Computed values

Formula & Theory & Remark & Thermochemical threshold at 0 K [eV] \\
\hline
gas-phase dissociative electron attachment e⁻ + HfF4(PMe3) → HfF4⁻ + PMe3 & r2SCAN-D4//ωB97X-D3(BJ) & not checked against measurements & 0.50 \\
gas-phase dissociative electron attachment e⁻ + Si(tBu)F3 → SiF3⁻ + tBu & r2SCAN-D4//ωB97X-D3(BJ) & not checked against measurements & 1.37 \\
the gas-phase dissociative electron attachment e⁻ + AsOCl3 → AsOCl2⁻ + Cl & ωB97M-V//ωB97X-D3(BJ) & not checked against measurements & -1.43 \\
gas-phase dissociative ionization e⁻ + Ta(NtBu)(NEtMe)3 → Ta(NEtMe)3 + NtBu⁺ (rearranged) + 2 e⁻ & B2GP-PLYP-D3(BJ)//ωB97X-D3(BJ) & not checked against measurements & 12.51 \\
the gas-phase dissociative ionization e⁻ + GeMe3(OCH2CF3) → GeMe2(OCH2CF3) + CH3⁺ + 2 e⁻ & PBE0-D3(BJ)//ωB97X-D3(BJ) & not checked against measurements & 13.32 \\
gas-phase ion-pair formation e⁻ + IrCp(C2H4)2 → IrCp(C2H4)⁻ + C2H4⁺ + e⁻ & B2GP-PLYP-D3(BJ)//ωB97X-D3(BJ) & not checked against measurements & 11.68 \\
gas-phase dissociative electron attachment e⁻ + SiI(NMe2)3 → Si(NMe2)3 + I⁻ & B2GP-PLYP-D3(BJ)//ωB97X-D3(BJ) & not checked against measurements & 0.69 \\
gas-phase ion-pair formation e⁻ + Mo(NtBu)2Me → Mo(NtBu)2⁺ + CH3⁻ + e⁻ & PBE0-D3(BJ)//ωB97X-D3(BJ) & not checked against measurements & 9.12 \\